* L10 CoNi, at 15 GPa: PBEsol (remark: without LO-TO splitting) highest zone-center phonon 322 cm⁻¹
* Li2MgSn in Fm-3m: PET-MAD-S 1.6 (machine-learned potential) (remark: without LO-TO splitting) highest zone-center phonon 348 cm⁻¹
* CoAgGe2 in Pmn21: PET-OMat-S (machine-learned potential) (remark: without LO-TO splitting) highest zone-center phonon 295 cm⁻¹
* tetragonal Y6InC2Pb in P4/mmm: PET-OMAD-S (machine-learned potential) (remark: without LO-TO splitting) highest zone-center phonon 494 cm⁻¹
* ScNi2Se3F in P-6m2: PET-OMat-S (machine-learned potential) (remark: without LO-TO splitting) highest zone-center phonon 349 cm⁻¹
* tetragonal Hg4SnSe5 in I4/mmm: PET-OMat-S (machine-learned potential) (remark: without LO-TO splitting) highest zone-center phonon 133 cm⁻¹
* tetragonal Sr2ZrTiO6 in P4/mmm: SevenNet-0 (machine-learned potential) (remark: without LO-TO splitting) highest zone-center phonon 794 cm⁻¹
* tetragonal ScLuAl2O6 in I-42m: MACE-MPA-0 (machine-learned potential) (remark: without LO-TO splitting) highest zone-center phonon 835 cm⁻¹